According to r2SCAN meta-GGA, PdCa$_3$Ge$_3$ (Cmcm) has a lightness (L*) of 75, an a* value of -1, a b* coordinate in CIELAB colour space of 3 and a CIELAB chroma of 3. At the r2SCAN meta-GGA level, the 99Ru Mössbauer spectrum of Nb3VRu4 (P4/mmm) shows a mean IS (vs. metallic Ru) of 0.06 mm/s.